DFT results

Within HSE06 on r2SCAN geometries, an O atom (bonded to 3 In and 1 Ga; 3.02 Å from the defect) at an O vacancy holding two H (charge +2; as one H on metal and a hydroxyl; the missing O was bonded to 2 In and 1 Ga; nearest metals Ga at 1.8 Å, In at 2.4 Å, Zn at 2.9 Å, In at 3.0 Å and In at 3.7 Å) in a-InGaZnO4 (cooling rate 270 K/ps) (remark: such values missed their lab check; a learned potential made the glass) is found to have an electric quadrupole coupling constant C_Q of the O-17 nucleus of 3.42 MHz. Within DFT-r2SCAN, an O atom (bonded to 4 Zn; 3.72 Å from the defect) at an O vacancy holding one H (charge -1; as H on metal; the missing O was bonded to 1 Ga and 3 Zn; nearest metals Zn at 1.5 Å, Zn at 1.6 Å, Zn at 1.8 Å, Zn at 2.0 Å and Zn at 3.3 Å) in Ga-Zn-O in the amorphous phase (Ga:Zn at. ratio 1:2) (remark: such values missed their lab check; a learned potential made the glass; metals trap two of the electrons, and in HSE06 such forms are almost never as stable as charge +1) is found to have an electric quadrupole coupling constant C_Q of the O-17 nucleus of -2.42 MHz and an EFG tensor asymmetry of 0.57. An O atom (bonded to 2 Ga and 1 Zn; 3.76 Å from the defect) at interstitial H (charge -1; as a hydroxyl; nearest metals Zn at 2.5 Å, Zn at 2.6 Å, Zn at 2.7 Å, Ga at 2.8 Å and Ga at 2.8 Å) in amorphous In-Ga-Zn oxide (In:Ga:Zn = 1:3:6) was studied in HSE06 on r2SCAN geometries (remark: such values missed their lab check; a learned potential made the glass; metals trap two of the electrons, and in HSE06 such forms are almost never as stable as charge +1), where its electric quadrupole coupling constant C_Q of the O-17 nucleus equals 5.85 MHz. An O atom (of a hydroxyl; neighbours In at 2.15 Å (which has 6 O), In at 2.27 Å (5 O), In at 2.48 Å (6 O); H at 0.969 Å; 0.97 Å from the defect) at interstitial H (charge -1; as a hydroxyl; nearest metals In at 2.6 Å, Ga at 2.7 Å, In at 2.7 Å, In at 2.7 Å and In at 2.8 Å) in a-InGaZnO (In:Ga:Zn = 10:1:1) was studied in DFT-r2SCAN (remark: such values missed their lab check; a learned potential made the glass; it may ionize in a larger cell; metals trap two of the electrons, and in HSE06 such forms are almost never as stable as charge +1), where its electric quadrupole coupling constant C_Q of the O-17 nucleus equals -5.98 MHz and its EFG tensor asymmetry equals 0.60. Within DFT-r2SCAN, an O atom (bonded to 4 In; 2.67 Å from the defect) at interstitial H (charge -1; as H on metal; nearest metals In at 1.8 Å, In at 1.9 Å, In at 2.8 Å, In at 2.9 Å and In at 3.5 Å) in am-In2O3 (remark: such values missed their lab check; a learned potential made the glass; usually not the lowest form at this charge) is found to have an electric quadrupole coupling constant C_Q of the O-17 nucleus of 2.45 MHz and an EFG tensor asymmetry of 0.89. An O atom (neighbours Ga at 1.85 Å (which has 4 O), In at 2.14 Å (4 O), Zn at 2.14 Å (4 O), Zn at 2.16 Å (5 O); 2.4 Å from the defect) at an O vacancy (charge +2; the missing O was bonded to 1 In, 1 Ga and 2 Zn; nearest metals In at 2.4 Å, Zn at 2.5 Å, Zn at 2.8 Å, Ga at 3.0 Å and Ga at 3.3 Å) in a-InGaZnO (In:Ga:Zn = 1:3:2) was studied in HSE06 on r2SCAN geometries (remark: such values missed their lab check; a learned potential made the glass), where its electric quadrupole coupling constant C_Q of the O-17 nucleus equals 3.11 MHz and its EFG tensor asymmetry equals 0.41. An O atom (bonded to 1 Ga and 2 Zn at 1.83 to 1.98 Å) in a-InGaZnO (In:Ga:Zn = 1:1:2) (sample 2, generated by quenching, no defect introduced) was studied in LAK on r2SCAN geometries (remark: such values missed their lab check; a learned potential made the glass), where its electric quadrupole coupling constant C_Q of the O-17 nucleus equals 3.83 MHz. Within LAK on r2SCAN geometries, an O atom (bonded to 2 In and 1 Zn; to 2 In and 2 Zn without the defect; 2.21 Å from the defect) at interstitial H (charge +1; as a hydroxyl; nearest metals Zn at 2.3 Å, Zn at 2.5 Å, Zn at 2.5 Å, In at 2.6 Å and In at 2.7 Å) in a-InGaZnO (In:Ga:Zn = 3:1:2) (remark: such values missed their lab check; a learned potential made the glass) is found to have an electric quadrupole coupling constant C_Q of the O-17 nucleus of 3.87 MHz. Within LAK on r2SCAN geometries, an O atom (bonded to 2 In and 2 Zn at 1.99 to 2.29 Å) in a-InGaZnO (In:Ga:Zn = 5:1:6) (sample 1, generated by quenching, no defect introduced) (remark: such values missed their lab check; a learned potential made the glass) is found to have an electric quadrupole coupling constant C_Q of the O-17 nucleus of -2.52 MHz. Within HSE06 on r2SCAN geometries, an O atom (bonded to 2 In and 1 Zn; 3.45 Å from the defect) at an O vacancy holding two H (charge +2; as one H on metal and a hydroxyl; the missing O was bonded to 1 In, 1 Ga and 2 Zn; nearest metals Ga at 1.8 Å, Zn at 2.1 Å, In at 2.5 Å, Zn at 2.9 Å and Zn at 3.5 Å) in amorphous In-Ga-Zn oxide (In:Ga:Zn = 4:2:3) (remark: such values missed their lab check; a learned potential made the glass) is found to have an electric quadrupole coupling constant C_Q of the O-17 nucleus of -4.27 MHz. An O atom (bonded to 1 In and 2 Ga; 2.72 Å from the defect) at an O vacancy (charge 0; the missing O was bonded to 1 In and 2 Ga; nearest metals In at 1.1 Å, Ga at 1.5 Å, Ga at 3.2 Å, Ga at 3.3 Å and Ga at 3.4 Å) in amorphous In-Ga-Zn oxide (In:Ga:Zn = 1:4:1) was studied in DFT-r2SCAN (remark: such values missed their lab check; a learned potential made the glass; includes a lasting rearrangement of the glass), where its electric quadrupole coupling constant C_Q of the O-17 nucleus equals 5.84 MHz and its EFG tensor asymmetry equals 0.45. An O atom (bonded to 2 In and 1 Ga; 1.95 Å from the defect) at interstitial H (charge +1; as a hydroxyl; nearest metals Zn at 2.5 Å, Zn at 2.5 Å, In at 2.7 Å, Zn at 2.7 Å and In at 3.0 Å) in a-InGaZnO (In:Ga:Zn = 2:1:3) was studied in LAK on r2SCAN geometries (remark: such values missed their lab check; a learned potential made the glass), where its electric quadrupole coupling constant C_Q of the O-17 nucleus equals 4.23 MHz. Within HSE06 on r2SCAN geometries, an O atom (neighbours Ga at 1.79 Å (which has 4 O), Ga at 1.82 Å (5 O); 3.53 Å from the defect) at an O vacancy holding one H (charge -1; as H on metal; the missing O was bonded to 2 Ga and 2 Zn; nearest metals Ga at 1.1 Å, Ga at 1.7 Å, Zn at 2.5 Å, Ga at 3.2 Å and Zn at 3.4 Å) in Ga-Zn-O in the amorphous phase (Ga:Zn at. ratio 2:1) (remark: such values missed their lab check; a learned potential made the glass; metals trap two of the electrons, and in HSE06 such forms are almost never as stable as charge +1; includes a lasting rearrangement of the glass) is found to have an electric quadrupole coupling constant C_Q of the O-17 nucleus of -4.85 MHz and an EFG tensor asymmetry of 0.74. An O atom (bonded to 1 In and 2 Ga at 1.86 to 2.15 Å) in a-InGaZnO (In:Ga:Zn = 1:2:1) (sample 4, generated by quenching, no defect introduced) was studied in HSE06 on r2SCAN geometries (remark: such values missed their lab check; a learned potential made the glass), where its electric quadrupole coupling constant C_Q of the O-17 nucleus equals 5.14 MHz. An O atom (bonded to 1 In and 3 Zn; 3.25 Å from the defect) at interstitial H (charge -1; as a hydroxyl; nearest metals Ga at 2.4 Å, Zn at 2.4 Å, Zn at 2.6 Å, Zn at 2.7 Å and Zn at 2.9 Å) in amorphous In-Ga-Zn oxide (In:Ga:Zn = 2:1:2) was studied in HSE06 on r2SCAN geometries (remark: such values missed their lab check; a learned potential made the glass; metals trap two of the electrons, and in HSE06 such forms are almost never as stable as charge +1; includes a lasting rearrangement of the glass), where its electric quadrupole coupling constant C_Q of the O-17 nucleus equals 4.23 MHz. An O atom (bonded to 1 In and 2 Ga; 3.56 Å from the defect) at an O vacancy (charge 0; the missing O was bonded to 3 In and 1 Ga; nearest metals In at 1.5 Å, In at 1.9 Å, Ga at 2.4 Å, In at 2.8 Å and Zn at 3.2 Å) in amorphous In-Ga-Zn oxide (In:Ga:Zn = 2:1:1) was studied in HSE06 on r2SCAN geometries (remark: such values missed their lab check; a learned potential made the glass; includes a lasting rearrangement of the glass), where its electric quadrupole coupling constant C_Q of the O-17 nucleus equals 3.84 MHz.